First-principles data

We ran r2SCAN+SOC on electrons in Ag2CdSiTeSe3 (space group Cm) (remark: The undoped crystal's own electrons and holes change the coefficient by 10 μV/K or more up to 10¹⁸ per cm³ at 900 K, and the second set's often at heavier doping and lower temperature too. Those values hang on the gap, and on giving electrons and holes the same relaxation time. r2SCAN usually makes a gap too narrow. HSE06 gives these bands a gap of 1.20 eV) and found that its Seebeck coefficient at 600 K (doping 1e+18 per cm³) is -320 μV/K, its Seebeck coefficient at 600 K (doping 1e+19 per cm³) is -146 μV/K and its Seebeck coefficient at 600 K (doping 1e+20 per cm³) is -51 μV/K.
When holes in the valence band of orthorhombic barium indate (Ba2In2O5) (space group Ima2) is calculated with HSE06+SOC, the Seebeck coefficient at 900 K (doping 1e+18 per cm³) is 614 μV/K, the Seebeck coefficient at 900 K (doping 1e+19 per cm³) is 416 μV/K, the Seebeck coefficient at 900 K (doping 1e+20 per cm³) is 218 μV/K and the Seebeck coefficient at 900 K (doping 1e+21 per cm³) is 48 μV/K.
When rhombohedral scandium dihydrogen phosphate (Sc(H2PO4)3) (space group R3c) is calculated with r²SCAN, the isochoric specific heat at 298 K is 0.887 J/(g K).
We ran r2SCAN+rVV10 and HSE06 on rhombohedral MnZnTeSe (space group R3m) and found that its static dielectric constant is 9.
We ran HSE06+SOC on electrons in Lu2Sn2O7 (space group Fd-3m) and found that its Seebeck coefficient at 300 K (doping 1e+18 per cm³) is -352 μV/K, its Seebeck coefficient at 300 K (doping 1e+19 per cm³) is -168 μV/K and its Seebeck coefficient at 300 K (doping 1e+20 per cm³) is -47 μV/K.
We ran HSE06 on the O 1s core level of CrAsO4 (space group Pnma) and found that its binding energy from the valence band top is 527.97 eV.
When holes in ZrRhSb (space group F-43m) is calculated with HSE06+SOC, the highest power factor over relaxation time (300 K) is 9.2 ×10¹⁰ W/(m K² s), the highest power factor over relaxation time (600 K) is 33 ×10¹⁰ W/(m K² s) and the highest power factor over relaxation time (900 K) is 67 ×10¹⁰ W/(m K² s).
When Zn2HfO4 (space group C2/m) is calculated with r²SCAN, the rms displacement along one axis at 298 K (Zn) is 0.088 Å, the rms displacement along one axis at 298 K (Hf) is 0.068 Å and the rms displacement along one axis at 298 K (O) is 0.083 Å.
We ran r²SCAN on monoclinic C2AS (Ca2Al2SiO7) (space group P21) (at a temperature of 300 K) and found that its lattice thermal conductivity is 2.0 W/(m K), its isotopically pure lattice thermal conductivity is 2.0 W/(m K), its lattice thermal conductivity in 100 nm grains is 1.8 W/(m K), its lattice thermal diffusivity is 0.86 mm²/s, its isochoric heat capacity is 2.29 MJ/(m³ K) and its heat capacity weighted anharmonic linewidth percent of frequency is 4.2.
When cubic Ca4P6N12S (space group I-43m) (at a temperature of 600 K) is calculated with r²SCAN, the frequency below which heat is carried (50%) is 162 cm-1 and the frequency below which heat is carried (90%) is 598 cm-1.
We ran r2SCAN+U on triclinic Al9CrO18B2 (space group P1) and found that its volume is 11 Å³ per atom.
When Hf2ZrNi4Sb4 (space group I-42m) (at 300 K) is calculated with r²SCAN, the frequency below which heat is carried (50%) is 52 cm-1 and the frequency below which heat is carried (90%) is 128 cm-1.
We ran r²SCAN on orthorhombic Mg2OSe (space group Pmmn) and found that its rms displacement at 298 K (Mg, a) is 0.092 Å, its rms displacement at 298 K (Mg, b) is 0.081 Å, its rms displacement at 298 K (Mg, c) is 0.096 Å, its rms displacement at 298 K (O, a) is 0.078 Å, its rms displacement at 298 K (O, b) is 0.066 Å and its rms displacement at 298 K (O, c) is 0.078 Å.
When monoclinic OsNd2NaO6 (space group P21/c) (at a temperature of 600 K) is calculated with r²SCAN, the frequency below which heat is carried (50%) is 48 cm-1 and the frequency below which heat is carried (90%) is 154 cm-1.
We ran r²SCAN on tetragonal AlZn2CuS4 (space group I-42m) (at a temperature of 300 K) and found that its cubic forces at classical thermal displacements percent of harmonic is 20, its four phonon percent of heat carrying phonons scattering is 13 and its tunnelling percent of conductivity is 1.
When hexagonal Al3NiY3Ge2 (space group P-62m) is calculated with r²SCAN, the phonon energy below which half of the resistivity at 77 K lies is 17 meV.
We ran r²SCAN on tetragonal Ta5Sb4 (space group I4/m) and found that its percent change of axes for 1 percent of volume (a) is 0.30 and its percent change of axes for 1 percent of volume (c) is 0.40.
We ran r2SCAN+rVV10 on orthorhombic samarium(III) bromide (SmBr3) (space group Cmcm) (remark: without LO-TO splitting) and found that its highest zone-center phonon is 177 cm⁻¹.
When ZrSeS (space group P3m1) is calculated with r2SCAN+rVV10 and r2SCAN, the largest longitudinal e is 0.30 C/m², the largest longitudinal d is 3.9 pC/N, the largest shear d is 7.4 pC/N, the size of hydrostatic d is 0.8 pC/N, the largest longitudinal g is 12.4 mV m/N and the largest thickness coupling k2 is 0.2 %.
We ran r²SCAN on tetragonal Li8N2Te (space group I41md) and found that its largest shear thickness coupling k2 is 3.5 %, its largest clamped film e31f is 0.39 C/m² and its largest harvesting figure is 1.1 GPa.
When triclinic Rb2Co(H2P2O7)2·2H2O (space group P-1) is calculated with r2SCAN+U, the mean on site force constant (Rb) is 30 N/m, the mean on site force constant (Co) is 183 N/m, the mean on site force constant (H) is 219 N/m, the mean on site force constant (P) is 1043 N/m and the mean on site force constant (O) is 413 N/m.
When tetragonal Cd2GeSiAs4 (space group I-4) is calculated with HSE06+SOC, the undoped carriers of each sign (600 K) is 3.2e+14 per cm³ and the undoped carriers of each sign (900 K) is 2.1e+16 per cm³.
We ran r2SCAN+U on 4H-Mn2SrBaO6 (at a temperature of 600 K) and found that its lattice thermal conductivity (a) is 2.4 W/(m K), its lattice thermal conductivity (b) is 2.4 W/(m K) and its lattice thermal conductivity (c) is 2.8 W/(m K).
We ran r²SCAN on Cu2S (space group P43212) (remark: signs depend on the cell's orientation) and found that its piezoelectric stress coefficient (e14) is -0.07 C/m².